Computed values

The reaction N-H* + GeCl4 → N-GeCl3* + HCl on amorphous Si₂N₂O functionalized with NH₂ at 1.7/nm², OH at 3.4/nm² and NH at 3.4/nm² (supercell area 1.18 nm², p_gas = 10 Pa) was studied in transition-state theory on ωB97M-V//r2SCAN+rVV10 (remark: r2SCAN+rVV10 missed its lab check on sticking probabilities; its edge-sharing tetrahedra may be unusually reactive; one patch of a glass that a learned potential made; the slab has a lower form), where its log10(k_−1/s⁻¹) for the reverse step at 250 °C equals 6.1 and its base-10 logarithm of the reactive sticking coefficient, 250 °C equals -6.3.
Mo(N(CH3)2)4 adsorbed on Mo(110) precovered with 24.0 B per nm² (supercell area of 1.75 nm²) was studied in rev-vdW-DF2 (remark: the search may have missed a lower arrangement of the layer), where its net Bader charge of the adsorbate equals -0.16 e, its ΔWF on adsorption equals -1.35 eV and its maximum harmonic vibrational wavenumber of the adsorbate equals 3081 cm-1.